r2SCAN meta-GGA predicts that Ag3MgF7 in C2/m has an Ag 4d orbital occupancy per atom of 9.5, an Ag 4d-band center vs. VBM (occupied states) of -2.06 eV, a F 2p orbital occupancy per atom of 5.7 and a F 2p-band center vs. VBM (occupied states) of -3.71 eV.
r2SCAN meta-GGA gives InIrFeHf in F4̄3m an In 5s orbital occupancy per atom of 1.1, a normalized first moment of the occupied In 5s projected density of states about E_F of -6.93 eV, an In 5p orbital occupancy per atom of 2.5 and a normalized first moment of the occupied In 5p projected density of states about E_F of -3.49 eV.
r2SCAN+U predicts that U₃CoCs₂O₁₂ in R3̄m has a U 5f orbital occupancy per atom of 2.4, a U 5f-band center vs. VBM (occupied states) of -2.01 eV, an O 2p orbital occupancy per atom of 4.6 and an O 2p-band center vs. VBM (occupied states) of -2.22 eV.
r2SCAN+rVV10 gives TcNaRbCl₆ in P3̄1c a Rb 4p orbital occupancy per atom of 6.0, a Rb 4p-band center vs. VBM (occupied states) of -8.96 eV, a Tc 4d orbital occupancy per atom of 5.1, a Tc 4d-band center vs. VBM (occupied states) of -2.74 eV, a Cl 3p orbital occupancy per atom of 5.5 and a Cl 3p-band center vs. VBM (occupied states) of -1.91 eV.
r2SCAN+U predicts that MnW₃P₆O₂₄ in R3 has a Mn 3d orbital occupancy per atom of 5.1, a Mn 3d-band center vs. VBM (occupied states) of -1.71 eV, a W 5d orbital occupancy per atom of 3.2, a W 5d-band center vs. VBM (occupied states) of -6.62 eV, a P 3p orbital occupancy per atom of 1.0 and a P 3p-band center vs. VBM (occupied states) of -7.24 eV.
r2SCAN meta-GGA predicts that SnPd₂Sb in Pbcm has a Sb 5s orbital occupancy per atom of 1.7, a normalized first moment of the occupied Sb 5s projected density of states about E_F of -9.66 eV, a Sb 5p orbital occupancy per atom of 3.2 and a normalized first moment of the occupied Sb 5p projected density of states about E_F of -3.59 eV.
r2SCAN+rVV10 gives C₈H₁₁N₃O₆S in P1̄ a C 2p orbital occupancy per atom of 2.6, a C 2p-band center vs. VBM (occupied states) of -5.07 eV, a H 1s orbital occupancy per atom of 0.5, a H 1s-band center vs. VBM (occupied states) of -7.19 eV, an O 2p orbital occupancy per atom of 4.8 and an O 2p-band center vs. VBM (occupied states) of -3.73 eV.
r2SCAN meta-GGA predicts that Zn₂CaSi₂ in I4/mmm has a Zn 3d orbital occupancy per atom of 10, a normalized first moment of the occupied Zn 3d projected density of states about E_F of -8.28 eV, a Si 3p orbital occupancy per atom of 3.9 and a normalized first moment of the occupied Si 3p projected density of states about E_F of -3.83 eV.
r2SCAN+rVV10 gives MoW₃Se₄S₄ in P3m1 a S 3p orbital occupancy per atom of 4.3 and a S 3p-band center vs. VBM (occupied states) of -4.33 eV.
r2SCAN+rVV10 predicts that PtIrBa₄ in C2/c has a Ba 5p orbital occupancy per atom of 6.0, a normalized first moment of the occupied Ba 5p projected density of states about E_F of -13.82 eV, an Ir 5d orbital occupancy per atom of 8.9, a normalized first moment of the occupied Ir 5d projected density of states about E_F of -1.71 eV, a Pt 5d orbital occupancy per atom of 9.5 and a normalized first moment of the occupied Pt 5d projected density of states about E_F of -2.75 eV.
r2SCAN+rVV10 gives SnAcLiSe₃ in P2₁/m a Se 4p orbital occupancy per atom of 4.7 and a Se 4p-band center vs. VBM (occupied states) of -2.32 eV.
r2SCAN meta-GGA predicts that Ba3Ni2Ga9 in Immm has a Ba 5p orbital occupancy per atom of 5.9, a normalized first moment of the occupied Ba 5p projected density of states about E_F of -13.78 eV, a Ni 3d orbital occupancy per atom of 8.9, a normalized first moment of the occupied Ni 3d projected density of states about E_F of -1.80 eV, a Ga 4s orbital occupancy per atom of 1.2 and a normalized first moment of the occupied Ga 4s projected density of states about E_F of -6.28 eV.
r2SCAN+U predicts that Sn₂Cr₃Fe₃Li₄O₁₆ in P1 has a Sn 5p orbital occupancy per atom of 0.9, a Sn 5p-band center vs. VBM (occupied states) of -4.43 eV, an O 2p orbital occupancy per atom of 5.1 and an O 2p-band center vs. VBM (occupied states) of -3.08 eV.
r2SCAN+U predicts that Na2BiMoF8 in P2/m has a F 2p orbital occupancy per atom of 5.7 and a F 2p-band center vs. VBM (occupied states) of -4.26 eV.
r2SCAN meta-GGA predicts that ZrCuSrS₃ in Cmcm has a Cu 3d orbital occupancy per atom of 9.7, a normalized first moment of the occupied Cu 3d projected density of states about E_F of -4.03 eV, a Zr 4d orbital occupancy per atom of 2.9, a S 3p orbital occupancy per atom of 5.0 and a normalized first moment of the occupied S 3p projected density of states about E_F of -5.04 eV.
r2SCAN meta-GGA predicts that Na₂SbSO₄F₃ in Cmce has a Sb 5s orbital occupancy per atom of 1.7, a Sb 5s-band center vs. VBM (occupied states) of -5.38 eV, a Sb 5p orbital occupancy per atom of 1.2, a Sb 5p-band center vs. VBM (occupied states) of -3.96 eV, a S 3p orbital occupancy per atom of 1.2 and a S 3p-band center vs. VBM (occupied states) of -6.13 eV.